When SnB<sub>2</sub>ZrS<sub>3</sub>O<sub>3</sub> in P1, triclinic is calculated with DFT-r2SCAN, the E<sub>form</sub> is -1.74 eV atom⁻¹.

We ran DFT-HSE06 on LaOsGe3 in I4mm and found that its E<sub>form</sub> is -0.59 eV atom⁻¹.

When Ga<sub>4</sub>PAsSb<sub>2</sub> in Pmm2, orthorhombic is calculated with DFT-r2SCAN, the E<sub>form</sub> is -0.30 eV atom⁻¹.

We ran rVV10 on CaMgSbCl in R-3m and found that its E<sub>form</sub> is -1.42 eV atom⁻¹.

We ran r2SCAN+rVV10 on Sr<sub>6</sub>S<sub>5</sub>Te in C2/m, monoclinic and found that its E<sub>form</sub> is -2.43 eV atom⁻¹.

We ran DFT-r2SCAN on Ti<sub>3</sub>Ir<sub>2</sub>PtAl<sub>3</sub> in P-62m, hexagonal and found that its E<sub>form</sub> is -0.97 eV atom⁻¹.

When In<sub>2</sub>AlGaB<sub>2</sub>Sb<sub>6</sub> in P1, triclinic is calculated with PET-OMat-S (machine-learned potential), the E<sub>form</sub> is 0.16 eV atom⁻¹.

We ran DFT-PBEsol on CaCd2O3 in P-3m1 and found that its E<sub>form</sub> is -1.74 eV atom⁻¹.

When SrPbBr<sub>4</sub> in P4/mmm, tetragonal is calculated with r2SCAN+rVV10, the E<sub>form</sub> is -1.92 eV atom⁻¹.

When ScZr2ZnCu2Al3 in Amm2 is calculated with DFT-r2SCAN, the E<sub>form</sub> is -0.44 eV atom⁻¹.

When ZnGa<sub>2</sub>O<sub>4</sub> in Imma, orthorhombic is calculated with MACE-MPA-0 (machine-learned potential), the E<sub>form</sub> is -1.87 eV atom⁻¹.

When CoSn2 in I4/mcm is calculated with DFT-HSE06, the E<sub>form</sub> is 0.17 eV atom⁻¹.

We ran DFT-PBEsol on Sr<sub>4</sub>Zn<sub>2</sub>SbAsBi<sub>2</sub> in Cm, monoclinic and found that its E<sub>form</sub> is -0.79 eV atom⁻¹.

When Hf<sub>3</sub>C<sub>2</sub>O in P-3m1, trigonal is calculated with SevenNet-0 (machine-learned potential), the E<sub>form</sub> is -1.58 eV atom⁻¹.

We ran RPA@r2SCAN on SrIrGe2 in R-3m (remark: doubtful: it includes the strain energy of another functional's geometry) and found that its E<sub>form</sub> is -0.50 eV atom⁻¹.

When LaLuNi6Cu4 in P6/mmm is calculated with MACE-MPA-0 (machine-learned potential), the E<sub>form</sub> is -0.27 eV atom⁻¹.

We ran DFT-r2SCAN on La<sub>2</sub>PdCuAl<sub>4</sub> in Amm2, orthorhombic and found that its E<sub>form</sub> is -0.63 eV atom⁻¹.

We ran r2SCAN+rVV10 on Pb<sub>2</sub>SnSTe<sub>2</sub> in P3m1, trigonal and found that its E<sub>form</sub> is -0.48 eV atom⁻¹.

When Sc2RuIr in P4/mmm is calculated with AM05, the E<sub>form</sub> is -0.73 eV atom⁻¹.

When NiFeS2 in P-4m2 is calculated with DFT-HSE06 (remark: doubtful: it includes the strain energy of another functional's geometry), the E<sub>form</sub> is -0.55 eV atom⁻¹.

When TiSi<sub>2</sub>O<sub>6</sub> in P-31m, trigonal is calculated with SevenNet-0 (machine-learned potential), the E<sub>form</sub> is -2.76 eV atom⁻¹.

We ran SCAN on Sn<sub>2</sub>GeSi<sub>5</sub> in P-42m, tetragonal (remark: doubtful: it includes the strain energy of another functional's geometry) and found that its E<sub>form</sub> is 0.15 eV atom⁻¹.

We ran optB88-vdW on Sn<sub>2</sub>Pb<sub>3</sub>Se<sub>2</sub>Te<sub>3</sub> in R3m, rhombohedral (remark: doubtful: it includes the strain energy of another functional's geometry) and found that its E<sub>form</sub> is -0.44 eV atom⁻¹.

When Cs<sub>2</sub>LiInCl<sub>6</sub> in P-3m1, trigonal is calculated with PET-OMat-S (machine-learned potential), the E<sub>form</sub> is -1.85 eV atom⁻¹.

We ran DFT (LDA) on K<sub>2</sub>AsOF<sub>5</sub> in I4mm, tetragonal and found that its E<sub>form</sub> is -2.49 eV atom⁻¹.

We ran r2SCAN+SOC on Pd<sub>3</sub>PtAg<sub>2</sub>S<sub>6</sub> in P-3m1, trigonal and found that its E<sub>form</sub> is -0.37 eV atom⁻¹.

We ran AM05 on TaNbMo4 in P-3m1 (remark: doubtful: it includes the strain energy of another functional's geometry) and found that its E<sub>form</sub> is -0.10 eV atom⁻¹.

We ran MACE-MPA-0 (machine-learned potential) on Ti4AuAsN2 in P-6m2 and found that its E<sub>form</sub> is -1.22 eV atom⁻¹.

When Hg<sub>3</sub>Zn<sub>5</sub>S<sub>8</sub> in P3m1, trigonal is calculated with DFT-r2SCAN, the E<sub>form</sub> is -0.67 eV atom⁻¹.

When In<sub>2</sub>AlGaTe<sub>4</sub> in C2, monoclinic is calculated with DFT-PBEsol, the E<sub>form</sub> is -0.23 eV atom⁻¹.

When Mg<sub>3</sub>CaO<sub>4</sub> in Pmmm, orthorhombic is calculated with DFT-PBEsol, the E<sub>form</sub> is -2.77 eV atom⁻¹.

When Cs2Na2TiTe4 in C222 is calculated with DFT-PBEsol, the E<sub>form</sub> is -0.91 eV atom⁻¹.